Relaxed structures from a DFT study of a Si dangling bond (backed by three O) near the interface of SiO2 on Si(110)

They can include metastable forms and reference structures, such as a clean host or a free molecule. Learned potentials proposed many of the starting structures, and made any amorphous part.

A reaction's end (H8O74Si152), relaxed in r2SCAN:
234
Lattice="10.8886 0 0 0 11.5491 0 -0.1241 0.8352 31.0585" pbc="T T T"
Si 1.525 4.114 0.535
Si 1.509 0.332 0.632
Si 7.928 2.172 0.645
Si 7.959 6.1 0.643
Si 2.867 6.063 0.684
Si 1.436 7.913 0.677
Si 2.727 9.881 0.712
Si 6.628 0.221 0.838
Si 2.911 2.218 0.773
Si 8.059 9.929 0.822
Si 6.675 4.148 0.854
Si 6.674 8.045 0.868
Si 9.507 2.211 2.443
Si 0.03 4.128 2.435
Si 0.014 0.307 2.502
Si 9.519 6.052 2.452
Si -0.005 7.97 2.556
Si 9.541 9.918 2.628
Si 4.066 6.051 2.704
Si 3.993 9.895 2.7
Si 5.345 0.261 2.767
Si 4.054 2.221 2.794
Si 5.402 4.133 2.787
Si 5.376 8.002 2.785
Si 1.293 0.29 4.514
Si 8.184 2.205 4.456
Si 1.285 4.135 4.477
Si 8.189 6.051 4.46
Si 1.297 7.973 4.535
Si 6.816 0.28 4.579
Si 2.635 2.215 4.621
Si 6.836 4.131 4.602
Si 2.651 6.051 4.562
Si 6.828 7.978 4.603
Si 2.635 9.906 4.585
Si 8.18 9.908 4.562
Si 9.497 2.202 6.423
Si 10.847 4.132 6.428
Si 9.495 6.057 6.431
Si 5.423 0.283 6.481
Si 10.853 0.281 6.46
Si 4.056 2.21 6.496
Si 5.431 4.13 6.492
Si 4.056 6.049 6.463
Si 5.423 7.976 6.494
Si 10.854 7.975 6.475
Si 4.054 9.904 6.474
Si 9.504 9.904 6.495
Si 1.343 0.278 8.381
Si 6.77 0.278 8.406
Si 2.699 2.206 8.41
Si 8.132 2.203 8.356
Si 1.334 4.128 8.356
Si 6.774 4.128 8.414
Si 2.703 6.05 8.389
Si 8.13 6.056 8.362
Si 1.344 7.975 8.392
Si 6.767 7.977 8.423
Si 2.705 9.901 8.408
Si 8.129 9.901 8.405
Si 4.052 2.201 10.333
Si 9.501 2.198 10.277
Si -0.032 4.129 10.28
Si 5.414 4.127 10.334
Si 4.056 6.052 10.318
Si 9.499 6.056 10.281
Si -0.019 7.975 10.319
Si 4.054 9.899 10.344
Si 9.506 9.897 10.314
Si -0.025 11.823 10.304
Si 5.412 11.824 10.328
Si 5.416 7.977 10.352
Si 2.676 2.199 12.24
Si 8.139 2.195 12.201
Si 1.326 4.132 12.209
Si 6.785 4.126 12.245
Si 2.693 6.053 12.234
Si 8.143 6.055 12.209
Si 8.155 9.896 12.24
Si 1.326 11.816 12.24
Si 6.785 11.811 12.237
Si 1.331 7.977 12.262
Si 6.782 7.984 12.276
Si 2.694 9.9 12.275
Si 4.066 2.182 14.133
Si 9.516 2.19 14.103
Si -0.031 4.122 14.132
Si 4.078 6.066 14.139
Si 9.496 6.058 14.129
Si 5.408 4.112 14.159
Si -0.024 7.975 14.199
Si 5.412 7.993 14.208
Si 4.034 9.902 14.227
Si 9.495 9.89 14.178
Si -0.026 11.814 14.17
Si 5.415 11.82 14.151
Si 8.204 2.196 16.034
Si 1.454 4.103 15.963
Si 8.068 6.048 15.995
Si 2.712 6.062 16.036
Si 2.767 2.162 16.075
Si 6.779 4.091 16.067
Si 8.074 9.903 16.061
Si 1.323 11.845 16.11
Si 6.777 11.851 16.064
Si 1.297 7.965 16.165
Si 6.701 7.985 16.187
Si 2.669 9.894 16.184
Si 9.495 5.934 17.818
Si 9.628 2.323 17.935
Si 0.167 4.188 17.863
Si 4.113 2.176 18.022
Si 5.448 4.105 18.024
Si 4.024 5.98 17.976
Si 10.676 7.957 18.014
Si 9.415 9.96 17.964
Si -0.051 11.816 18.043
Si 5.452 11.792 18.009
Si 5.288 7.93 18.153
Si 3.99 9.966 18.172
O 8.579 2.755 19.138
O 8.586 5.509 19.137
H 3.206 2.183 19.21
O 0.993 4.33 19.3
O 3.084 5.943 19.326
O 6.43 11.707 19.332
O 6.362 4.131 19.406
O 8.543 10.098 19.363
O 0.857 11.597 19.402
O 6.129 7.653 19.563
O 3.126 10.272 19.557
Si 7.949 4.134 19.719
Si 1.896 5.322 20.218
Si 0.273 7.913 20.3
Si 7.431 10.848 20.263
Si 1.76 10.651 20.363
O 1.024 6.554 20.8
O 1.051 9.258 20.769
H 9.835 7.935 20.944
Si 6.142 8.157 21.095
O 6.657 9.69 21.089
O 8.289 4.115 21.273
O 8.076 11.894 21.309
O 2.496 4.497 21.458
O 1.946 11.457 21.739
O 4.659 8.146 21.762
O 7.036 7.186 22.054
O 3.084 2.091 22.395
O 4.947 3.967 22.368
Si 3.351 3.68 22.531
Si 8.737 4.583 22.732
Si 7.682 0.817 22.811
O 6.577 1.987 22.815
O 9.213 6.138 22.813
Si 2.07 0.964 22.954
O 9.983 3.708 23.241
Si 8.128 7.258 23.268
O 0.693 1.663 23.442
Si 6.078 3.402 23.401
Si 4.49 8.286 23.368
O 8.46 8.846 23.444
O 7.025 11.111 23.547
O 9.01 1.285 23.574
O 7.379 4.351 23.607
O 3.29 9.282 23.722
Si 10.201 2.281 23.974
O 4.12 6.832 23.999
O 5.873 8.843 24.002
O 2.924 4.06 24.057
Si 7.253 9.674 24.193
H 0.557 8.988 24.31
O 2.651 11.746 24.259
O 0.843 9.882 24.507
Si 2.414 10.209 24.714
O 5.336 3.305 24.847
O 7.829 6.839 24.829
Si 3.878 3.803 25.351
Si 3.607 6.695 25.535
O 10.116 2.553 25.583
O 2.006 6.988 25.62
H 10.168 11.024 25.618
O 7.57 9.867 25.761
O 10.289 7.169 25.913
H 9.878 11.592 25.996
O 9.065 4.901 26.142
O 3.967 5.231 26.12
Si 8.808 6.498 26.075
O 6.701 0.812 26.182
O 3.232 2.679 26.3
O 2.857 9.987 26.261
O 4.386 7.836 26.362
H 7.172 1.536 26.62
Si 9.474 3.465 26.75
Si 0.811 7.05 26.708
Si 6.78 10.871 26.772
O 5.304 10.284 26.945
Si 4.079 9.272 27.048
O 8.126 2.816 27.423
O 8.131 7.065 27.426
O 1.352 1.312 27.596
O 0.893 5.752 27.643
Si 2.638 2.276 27.733
O 1.024 8.3 27.695
O 10.468 3.601 28.019
O 7.479 10.85 28.232
O 9.843 12.045 28.414
O 2.175 3.627 28.509
O 9.694 9.426 28.496
O 3.739 1.488 28.625
Si 0.804 4.477 28.607
O 3.856 8.904 28.615
O 7.39 4.976 28.713
Si 7.449 3.384 28.8
Si 7.417 6.579 28.784
Si 0.53 12.13 28.777
O 5.931 2.857 28.861
O 5.903 7.153 28.867
Si 0.366 9.183 28.857
O 1.11 10.622 28.932
Si 8.924 10.792 28.9
Si 4.752 8.008 29.629
Si 4.803 2.062 29.695
O 8.307 2.932 30.107
O 8.292 7.01 30.092
O 0.677 1.344 30.199
O 0.567 4.898 30.151
O 0.478 8.512 30.322
O 3.755 7.009 30.43
O 5.534 0.899 30.547
O 8.836 10.846 30.507
O 5.505 9.007 30.65
H 3.541 10.72 30.626
O 4.008 3.04 30.71
H 5.593 5.037 30.779

A reaction's end (H8O74Si152), relaxed in r2SCAN:
234
Lattice="10.8886 0 0 0 11.5491 0 -0.1241 0.8352 31.0585" pbc="T T T"
Si 1.525 4.104 0.538
Si 7.926 2.16 0.627
Si 7.957 6.088 0.634
Si 1.536 0.331 0.658
Si 2.869 6.05 0.684
Si 1.445 7.906 0.672
Si 2.737 9.872 0.719
Si 6.623 0.213 0.835
Si 2.926 2.22 0.786
Si 6.675 4.136 0.849
Si 8.051 9.92 0.817
Si 6.67 8.033 0.857
Si 9.504 2.201 2.433
Si 0.028 4.119 2.434
Si 9.519 6.045 2.446
Si 0.013 0.299 2.504
Si -0.005 7.962 2.547
Si 9.538 9.909 2.621
Si 4.069 6.042 2.705
Si 4.001 9.886 2.705
Si 5.349 0.256 2.769
Si 4.067 2.22 2.804
Si 5.412 4.129 2.79
Si 5.38 7.991 2.782
Si 1.294 0.283 4.514
Si 8.187 2.197 4.451
Si 1.284 4.128 4.475
Si 8.195 6.045 4.459
Si 1.297 7.965 4.53
Si 6.821 0.272 4.58
Si 2.636 2.209 4.621
Si 6.844 4.125 4.604
Si 2.651 6.043 4.56
Si 6.832 7.971 4.6
Si 2.635 9.898 4.585
Si 8.183 9.9 4.56
Si 9.499 2.195 6.421
Si 10.849 4.125 6.427
Si 9.499 6.051 6.43
Si 5.424 0.276 6.48
Si 10.855 0.275 6.46
Si 4.057 2.203 6.496
Si 5.433 4.123 6.491
Si 4.057 6.042 6.461
Si 5.425 7.969 6.49
Si 10.856 7.969 6.473
Si 4.055 9.897 6.473
Si 9.507 9.897 6.494
Si 1.344 0.271 8.381
Si 6.771 0.272 8.405
Si 2.701 2.2 8.41
Si 8.133 2.197 8.353
Si 1.336 4.122 8.356
Si 6.775 4.122 8.413
Si 2.704 6.044 8.387
Si 8.131 6.05 8.36
Si 1.345 7.969 8.391
Si 6.768 7.971 8.42
Si 2.706 9.895 8.407
Si 8.13 9.895 8.403
Si 4.053 2.196 10.334
Si 9.501 2.193 10.274
Si -0.031 4.123 10.279
Si 5.415 4.121 10.334
Si 4.056 6.046 10.317
Si 9.499 6.05 10.28
Si -0.019 7.969 10.318
Si 5.417 7.971 10.349
Si 4.055 9.893 10.343
Si 9.506 9.891 10.313
Si -0.025 11.817 10.303
Si 5.413 11.818 10.327
Si 2.676 2.193 12.24
Si 8.138 2.189 12.199
Si 1.325 4.127 12.209
Si 6.784 4.121 12.246
Si 2.693 6.047 12.232
Si 8.143 6.049 12.209
Si 8.155 9.891 12.24
Si 1.326 11.81 12.239
Si 6.785 11.806 12.236
Si 1.331 7.971 12.261
Si 6.782 7.978 12.274
Si 2.694 9.894 12.273
Si 4.064 2.176 14.135
Si 9.516 2.185 14.101
Si -0.031 4.117 14.131
Si 4.077 6.061 14.139
Si 9.495 6.053 14.129
Si 5.407 4.106 14.162
Si -0.025 7.969 14.198
Si 5.411 7.987 14.204
Si 4.033 9.897 14.225
Si 9.495 9.884 14.178
Si -0.026 11.809 14.169
Si 5.414 11.815 14.15
Si 8.204 2.192 16.031
Si 1.452 4.098 15.964
Si 8.069 6.044 15.996
Si 2.711 6.056 16.037
Si 2.764 2.157 16.077
Si 6.779 4.087 16.07
Si 8.072 9.898 16.06
Si 1.318 11.838 16.111
Si 6.777 11.847 16.062
Si 1.295 7.959 16.165
Si 6.7 7.98 16.181
Si 2.666 9.889 16.18
Si 9.495 5.93 17.821
Si 9.627 2.318 17.932
Si 0.167 4.184 17.865
Si 4.112 2.173 18.023
Si 5.451 4.101 18.03
Si 4.024 5.975 17.976
Si 10.675 7.955 18.017
Si 9.403 9.951 17.97
Si -0.059 11.808 18.043
Si 5.448 11.789 18.004
Si 5.287 7.926 18.144
Si 3.987 9.962 18.165
O 8.573 2.745 19.132
O 8.585 5.502 19.139
H 3.207 2.177 19.212
O 0.991 4.329 19.304
O 3.084 5.941 19.326
O 6.419 11.7 19.332
O 6.363 4.126 19.416
O 8.521 10.078 19.366
O 0.851 11.591 19.402
O 6.134 7.651 19.552
O 3.124 10.271 19.553
Si 7.952 4.125 19.721
Si 1.895 5.322 20.219
Si 0.277 7.915 20.302
Si 7.409 10.83 20.263
Si 1.761 10.651 20.358
O 1.026 6.555 20.803
O 1.057 9.258 20.78
H 9.841 7.946 20.95
Si 6.117 8.147 21.086
O 6.623 9.685 21.096
O 8.315 4.096 21.271
O 8.056 11.865 21.318
O 2.497 4.497 21.46
O 4.618 8.122 21.721
O 1.95 11.467 21.731
O 7.001 7.18 22.058
O 3.103 2.096 22.4
O 4.955 3.984 22.37
Si 3.36 3.69 22.534
Si 8.752 4.595 22.724
Si 7.685 0.831 22.806
O 6.549 1.975 22.809
O 9.199 6.159 22.786
Si 2.078 0.975 22.944
O 10.03 3.773 23.25
Si 8.106 7.261 23.259
Si 4.453 8.284 23.326
O 0.704 1.68 23.435
Si 6.084 3.403 23.394
O 8.428 8.852 23.432
O 9.016 1.381 23.494
O 7.396 4.336 23.596
O 7.08 11.157 23.64
O 3.232 9.264 23.675
O 5.823 8.898 23.921
Si 10.218 2.329 23.952
O 4.114 6.839 23.988
O 2.933 4.067 24.06
H 0.586 8.99 24.205
Si 7.223 9.67 24.197
O 2.641 11.741 24.252
O 0.83 9.861 24.527
Si 2.416 10.203 24.701
O 5.343 3.293 24.843
O 7.825 6.837 24.82
Si 3.89 3.811 25.353
H 10.364 10.666 25.414
Si 3.624 6.712 25.534
O 10.139 2.554 25.571
O 2.022 6.995 25.633
O 7.45 9.73 25.785
O 10.294 7.166 25.903
O 9.738 11.221 25.904
O 9.071 4.895 26.109
O 3.994 5.245 26.112
Si 8.812 6.492 26.064
H 10.215 12.034 26.094
O 2.866 9.984 26.24
H 6.765 12.187 26.2
O 3.242 2.686 26.3
O 4.417 7.867 26.332
Si 9.466 3.463 26.74
Si 0.813 7.067 26.709
Si 6.784 10.843 26.769
O 5.269 10.349 27.018
Si 4.084 9.283 27.055
O 8.138 2.806 27.405
O 8.138 7.043 27.422
O 1.344 1.323 27.596
Si 2.636 2.288 27.733
O 0.896 5.788 27.669
O 1.02 8.337 27.67
O 10.481 3.618 27.994
O 7.491 10.865 28.223
O 2.181 3.647 28.494
O 9.704 9.444 28.513
O 9.857 12.093 28.492
O 3.725 1.489 28.627
Si 0.805 4.49 28.604
O 3.837 8.866 28.605
O 7.372 4.954 28.701
O 5.927 2.834 28.847
Si 7.449 3.355 28.768
Si 7.413 6.553 28.775
Si 0.548 12.148 28.808
O 5.902 7.139 28.854
Si 0.374 9.2 28.855
O 1.124 10.637 28.943
Si 8.935 10.815 28.894
Si 4.748 7.985 29.622
Si 4.8 2.056 29.693
O 8.298 2.918 30.092
O 8.288 6.986 30.083
O 0.739 1.373 30.214
O 0.567 4.884 30.155
O 0.505 8.506 30.308
O 3.757 6.986 30.429
O 8.823 10.842 30.505
O 5.52 0.89 30.551
O 5.498 8.99 30.64
H 3.549 10.714 30.63
O 4.009 3.039 30.708
H 5.587 5.03 30.781

A reaction's end (H8O74Si152), relaxed in r2SCAN:
234
Lattice="10.8886 0 0 0 11.5491 0 -0.1241 0.8352 31.0585" pbc="T T T"
Si 1.519 0.347 0.615
Si 1.489 4.132 0.558
Si 7.983 6.132 0.643
Si 7.968 2.2 0.668
Si 2.871 6.056 0.687
Si 1.463 7.92 0.67
Si 2.739 9.897 0.717
Si 2.889 2.264 0.789
Si 8.043 9.964 0.796
Si 6.643 0.29 0.907
Si 6.711 4.174 0.857
Si 6.676 8.059 0.86
Si 0.03 0.32 2.497
Si 9.533 2.23 2.461
Si 0.027 4.157 2.462
Si 9.524 6.079 2.463
Si 0.002 7.993 2.541
Si 9.537 9.939 2.605
Si 4.078 6.053 2.702
Si 4.002 9.908 2.707
Si 5.354 0.272 2.817
Si 4.062 2.231 2.798
Si 5.419 4.14 2.782
Si 5.381 8.011 2.78
Si 1.303 0.301 4.513
Si 8.194 2.216 4.464
Si 1.297 4.152 4.488
Si 8.191 6.068 4.464
Si 1.303 7.988 4.527
Si 6.83 0.291 4.613
Si 2.643 2.228 4.624
Si 6.845 4.141 4.603
Si 2.661 6.066 4.56
Si 6.831 7.993 4.601
Si 2.644 9.917 4.59
Si 8.19 9.919 4.555
Si 9.507 2.211 6.428
Si 10.854 4.143 6.434
Si 9.501 6.067 6.432
Si 5.429 0.292 6.502
Si 10.861 0.289 6.458
Si 4.062 2.219 6.5
Si 5.437 4.139 6.491
Si 4.064 6.061 6.462
Si -0.026 7.983 6.47
Si 5.431 7.987 6.495
Si 4.061 9.913 6.48
Si 9.513 9.911 6.49
Si 1.349 0.283 8.38
Si 6.779 0.283 8.419
Si 2.704 2.212 8.412
Si 8.139 2.209 8.358
Si 1.341 4.135 8.36
Si 6.78 4.134 8.413
Si 2.71 6.056 8.387
Si 8.135 6.062 8.362
Si 1.35 7.979 8.389
Si 6.775 7.983 8.423
Si 2.709 9.906 8.411
Si 8.137 9.906 8.401
Si 4.058 2.203 10.334
Si 9.507 2.201 10.276
Si -0.027 4.132 10.281
Si 5.419 4.128 10.332
Si 4.062 6.054 10.315
Si 9.504 6.058 10.281
Si -0.014 7.976 10.316
Si 4.059 9.9 10.346
Si 9.512 9.898 10.31
Si -0.021 11.825 10.302
Si 5.417 11.825 10.335
Si 5.421 7.979 10.351
Si 2.679 2.196 12.239
Si 8.142 2.192 12.198
Si 1.33 4.13 12.209
Si 6.789 4.124 12.242
Si 2.698 6.051 12.229
Si 8.147 6.053 12.209
Si 8.159 9.894 12.235
Si 1.33 11.814 12.238
Si 6.789 11.809 12.24
Si 1.335 7.974 12.258
Si 6.787 7.982 12.275
Si 2.697 9.897 12.275
Si 4.069 2.175 14.131
Si 9.519 2.184 14.099
Si -0.029 4.115 14.128
Si 4.083 6.061 14.132
Si 9.499 6.052 14.129
Si 5.41 4.105 14.153
Si -0.022 7.969 14.193
Si 5.416 7.987 14.206
Si 4.037 9.896 14.226
Si 9.499 9.884 14.17
Si -0.023 11.808 14.167
Si 5.418 11.814 14.153
Si 8.204 2.186 16.026
Si 1.456 4.091 15.957
Si 8.068 6.039 15.992
Si 2.711 6.051 16.024
Si 2.771 2.152 16.073
Si 6.779 4.082 16.061
Si 8.076 9.894 16.05
Si 1.325 11.836 16.108
Si 6.779 11.841 16.065
Si 1.301 7.954 16.157
Si 6.703 7.977 16.187
Si 2.671 9.886 16.181
Si 9.495 5.917 17.812
Si 9.628 2.308 17.925
Si 0.167 4.17 17.855
Si 9.423 9.94 17.946
Si 4.117 2.164 18.022
Si 5.446 4.096 18.017
Si 4.019 5.97 17.962
Si 10.679 7.938 18.001
Si -0.049 11.802 18.04
Si 5.456 11.779 18.013
Si 5.279 7.919 18.147
Si 3.987 9.957 18.172
O 8.572 2.738 19.121
O 8.592 5.492 19.136
H 3.208 2.173 19.208
O 0.994 4.31 19.291
O 3.073 5.941 19.308
O 8.542 10.063 19.339
O 6.435 11.685 19.334
O 6.361 4.124 19.398
O 0.854 11.586 19.403
O 6.098 7.626 19.566
O 3.121 10.261 19.556
Si 7.947 4.117 19.71
Si 1.892 5.311 20.204
Si 7.443 10.816 20.25
Si 0.262 7.892 20.289
Si 1.751 10.631 20.361
O 1.011 6.533 20.789
O 1.042 9.235 20.753
H 9.821 7.913 20.928
Si 6.124 8.136 21.095
O 6.672 9.658 21.077
O 8.287 4.08 21.263
O 8.113 11.855 21.291
O 2.504 4.494 21.442
O 4.645 8.169 21.771
O 1.926 11.418 21.75
O 7.002 7.141 22.048
O 3.062 2.066 22.329
O 4.949 3.923 22.34
Si 3.351 3.647 22.497
Si 8.729 4.543 22.725
Si 7.7 0.777 22.787
O 6.615 1.966 22.772
O 9.202 6.099 22.797
Si 2.076 0.943 22.946
O 9.96 3.651 23.24
Si 8.113 7.218 23.243
Si 6.082 3.361 23.37
Si 4.47 8.278 23.38
O 8.447 8.808 23.383
O 0.704 1.634 23.466
O 6.993 11.08 23.492
O 9.021 1.206 23.591
O 7.366 4.327 23.596
O 3.252 9.252 23.757
Si 10.196 2.231 23.984
O 2.924 3.995 24.03
O 4.087 6.803 23.962
O 5.865 8.822 24.02
Si 7.261 9.651 24.146
O 2.722 11.754 24.238
H 0.414 9.182 24.565
O 0.832 10.044 24.607
Si 2.432 10.241 24.744
O 5.337 3.229 24.811
O 7.821 6.82 24.812
Si 3.885 3.736 25.319
Si 3.571 6.619 25.492
O 10.091 2.511 25.591
O 1.967 6.882 25.607
O 7.702 9.901 25.679
O 10.27 7.178 25.89
O 9.065 4.885 26.131
O 3.975 5.168 26.073
Si 8.799 6.484 26.059
O 6.627 0.763 26.205
O 3.246 2.636 26.295
O 4.339 7.74 26.338
O 2.915 9.995 26.277
H 7.121 1.487 26.615
Si 9.453 3.442 26.746
Si 0.784 7.041 26.696
Si 6.828 10.805 26.717
O 5.414 10.073 26.795
Si 4.113 9.188 27.008
O 8.103 2.799 27.425
O 8.126 7.06 27.41
O 1.364 1.325 27.599
O 1.05 8.325 27.63
Si 2.627 2.317 27.737
O 0.775 5.799 27.703
O 10.441 3.583 28.022
O 7.517 10.777 28.18
O 2.144 3.692 28.45
O 9.867 12.004 28.354
O 9.734 9.397 28.515
Si 0.75 4.488 28.618
O 3.884 8.835 28.577
O 3.712 1.595 28.695
O 7.496 4.974 28.746
Si 7.467 3.382 28.817
Si 7.45 6.576 28.789
Si 0.417 9.176 28.834
H 4.767 11.161 28.791
Si 0.542 12.122 28.762
O 5.923 2.935 28.883
O 5.918 7.094 28.875
O 1.144 10.623 28.918
Si 8.948 10.764 28.874
H 5.296 10.922 29.239
Si 4.761 7.956 29.619
Si 4.776 2.204 29.747
O 8.307 2.89 30.121
O 8.313 7.052 30.09
O 0.661 1.333 30.19
O 0.53 4.867 30.176
O 0.557 8.491 30.289
O 3.751 6.976 30.426
O 8.817 10.875 30.476
O 5.505 8.965 30.64
H 3.56 10.72 30.639
O 5.474 1.092 30.68
O 3.959 3.221 30.701
H 5.642 5.055 30.773

A reaction's end (H8O74Si152), relaxed in HSE06:
234
Lattice="10.8886 0 0 0 11.5491 0 -0.1241 0.8352 31.0585" pbc="T T T"
Si 1.524 4.059 0.575
Si 1.432 7.89 0.639
Si 1.553 0.312 0.67
Si 7.953 2.151 0.72
Si 2.835 6.012 0.747
Si 7.965 6.099 0.672
Si 2.741 9.848 0.733
Si 2.946 2.198 0.819
Si 8.045 9.929 0.788
Si 6.624 0.218 0.879
Si 6.704 4.131 0.89
Si 6.664 8.028 0.872
Si 0.025 0.279 2.516
Si 9.519 2.18 2.502
Si 0.022 4.1 2.458
Si 9.528 6.036 2.47
Si 0.006 7.95 2.54
Si 9.541 9.893 2.598
Si 4.059 6.042 2.748
Si 3.992 9.875 2.727
Si 5.344 0.241 2.802
Si 4.083 2.213 2.83
Si 5.413 4.133 2.811
Si 5.378 7.991 2.8
Si 1.3 0.27 4.526
Si 8.183 2.185 4.489
Si 1.289 4.12 4.489
Si 8.198 6.039 4.473
Si 1.297 7.958 4.533
Si 8.192 9.888 4.549
Si 6.826 0.255 4.598
Si 2.637 2.2 4.633
Si 6.846 4.121 4.622
Si 2.649 6.038 4.596
Si 6.836 7.963 4.611
Si 2.636 9.887 4.606
Si 9.502 2.188 6.443
Si 10.85 4.118 6.435
Si 9.502 6.045 6.438
Si 5.426 0.265 6.49
Si 10.857 0.267 6.467
Si 4.062 2.194 6.501
Si 5.434 4.116 6.502
Si 4.063 6.037 6.481
Si 5.43 7.962 6.501
Si 10.858 7.962 6.474
Si 4.06 9.887 6.486
Si 9.511 9.889 6.488
Si 1.349 0.265 8.383
Si 6.776 0.265 8.409
Si 2.704 2.193 8.411
Si 8.135 2.19 8.366
Si 1.342 4.116 8.356
Si 6.78 4.116 8.418
Si 2.707 6.039 8.396
Si 8.133 6.044 8.361
Si 1.35 7.963 8.387
Si 6.774 7.966 8.426
Si 2.709 9.888 8.413
Si 8.134 9.889 8.396
Si 4.058 2.191 10.329
Si 9.508 2.188 10.278
Si -0.027 4.119 10.272
Si 5.418 4.116 10.332
Si 4.063 6.042 10.318
Si 9.505 6.046 10.272
Si -0.015 7.965 10.309
Si 4.059 9.888 10.345
Si 9.513 9.886 10.301
Si -0.021 11.812 10.302
Si 5.416 11.813 10.325
Si 5.421 7.968 10.353
Si 2.678 2.19 12.228
Si 8.143 2.185 12.196
Si 1.331 4.124 12.196
Si 6.792 4.117 12.235
Si 2.698 6.045 12.224
Si 8.147 6.047 12.194
Si 1.338 7.969 12.246
Si 8.161 9.888 12.223
Si 1.331 11.806 12.235
Si 6.792 11.802 12.225
Si 6.79 7.977 12.273
Si 2.698 9.891 12.27
Si 4.072 2.173 14.113
Si 9.522 2.181 14.093
Si -0.029 4.115 14.11
Si 5.411 4.104 14.141
Si 4.09 6.062 14.12
Si 9.503 6.054 14.104
Si 5.419 11.811 14.132
Si -0.017 7.968 14.177
Si 5.419 7.99 14.205
Si 4.038 9.896 14.218
Si 9.503 9.882 14.154
Si -0.02 11.807 14.163
Si 1.468 4.096 15.925
Si 8.204 2.186 16.017
Si 6.789 4.087 16.038
Si 2.721 6.057 16.008
Si 8.065 6.051 15.956
Si 8.081 9.898 16.03
Si 6.779 11.841 16.04
Si 2.777 2.155 16.053
Si 1.309 7.958 16.137
Si 1.328 11.84 16.104
Si 6.702 7.986 16.19
Si 2.671 9.891 16.17
Si 0.165 4.184 17.806
Si 9.502 5.935 17.759
Si 9.633 2.321 17.908
Si 4.035 5.972 17.943
Si 9.426 9.951 17.926
Si 4.131 2.178 17.99
Si 5.469 4.104 17.995
Si 10.685 7.951 17.975
Si -0.046 11.815 18.041
Si 5.451 11.783 17.982
Si 5.274 7.932 18.162
Si 3.975 9.971 18.168
O 8.612 2.772 19.122
O 8.589 5.521 19.073
H 3.226 2.188 19.176
O 0.981 4.331 19.242
O 3.085 5.923 19.28
O 8.524 10.054 19.302
O 6.434 11.69 19.295
O 6.388 4.128 19.371
O 0.846 11.606 19.412
O 6.053 7.644 19.603
O 3.112 10.295 19.551
Si 7.974 4.153 19.682
Si 1.89 5.308 20.159
Si 7.442 10.829 20.213
Si 0.275 7.896 20.263
Si 1.745 10.649 20.363
O 1.042 9.245 20.734
O 1.035 6.542 20.753
H 9.84 7.908 20.912
Si 6.1 8.185 21.121
O 6.668 9.692 21.059
O 8.336 4.178 21.229
O 8.132 11.871 21.226
O 2.482 4.456 21.381
O 4.624 8.251 21.799
O 1.89 11.407 21.78
O 6.969 7.223 22.112
O 3.105 2.038 22.278
O 4.942 3.936 22.257
Si 3.352 3.628 22.425
Si 7.762 0.826 22.724
O 6.694 2.034 22.668
Si 8.73 4.62 22.708
O 9.176 6.18 22.827
Si 2.106 0.957 22.946
O 9.946 3.713 23.238
Si 6.098 3.399 23.269
Si 8.08 7.279 23.31
O 9.157 1.208 23.416
Si 4.437 8.344 23.403
O 7.011 11.153 23.43
O 0.773 1.711 23.477
O 7.333 4.407 23.527
O 8.399 8.87 23.485
O 3.211 9.296 23.803
Si 10.227 2.281 23.945
O 2.912 3.98 23.951
O 4.074 6.864 23.968
O 5.803 8.935 24.06
Si 7.2 9.759 24.171
O 2.769 11.787 24.244
H 0.444 9.786 24.372
O 5.312 3.21 24.696
O 7.795 6.838 24.861
Si 2.573 10.308 24.891
O 1.004 9.987 25.121
Si 3.867 3.73 25.236
H 6.397 1.799 25.401
O 7.31 1.503 25.455
Si 3.525 6.619 25.476
O 10.111 2.537 25.554
O 1.931 6.883 25.587
O 7.534 10.063 25.711
O 3.953 5.149 25.989
O 10.238 7.142 25.965
O 9.029 4.876 26.145
Si 8.767 6.473 26.107
O 3.29 2.615 26.23
H 7.606 1.866 26.3
O 3.3 10.13 26.341
O 4.275 7.68 26.397
H 5.672 11.776 26.497
Si 9.532 3.467 26.745
Si 0.782 7.08 26.707
Si 6.62 10.737 26.872
Si 4.18 9.062 27.199
O 5.676 9.565 27.44
O 8.256 2.809 27.532
O 8.073 7.034 27.452
O 1.452 1.334 27.619
O 1.005 8.387 27.617
Si 2.722 2.314 27.703
O 0.912 5.872 27.757
O 10.601 3.636 27.937
O 7.572 11.181 28.094
O 2.28 3.705 28.409
O 9.95 12.125 28.415
O 9.695 9.532 28.472
O 3.841 1.558 28.593
Si 0.891 4.514 28.593
O 3.721 8.661 28.706
O 7.527 4.951 28.816
Si 7.423 6.546 28.838
Si 0.365 9.232 28.819
Si 8.953 10.925 28.846
Si 0.625 12.159 28.794
O 6.025 2.878 28.94
Si 7.557 3.363 28.892
O 1.159 10.64 28.934
O 5.873 6.997 28.951
Si 4.852 2.102 29.724
Si 4.727 7.861 29.705
O 8.289 7.049 30.124
O 0.777 1.355 30.22
O 8.384 2.896 30.206
O 0.638 4.813 30.161
O 0.481 8.533 30.275
O 8.763 10.922 30.446
O 5.531 0.921 30.589
O 3.792 6.857 30.558
O 4.008 3.053 30.721
O 5.48 8.921 30.664
H 3.573 10.706 30.662
H 5.631 4.981 30.812
